Calculated properties

bulk Janus 3R-MoSSe; rVV10; volume 20 Å³ per atom